First-principles data

dissociative electron attachment to gas-phase SnHI₃ yielding SnI₃⁻ + H by ωB97M-V//ωB97X-D3(BJ) (remark: not checked against measurements) => thermochemical threshold energy at 0 K -1.22 eV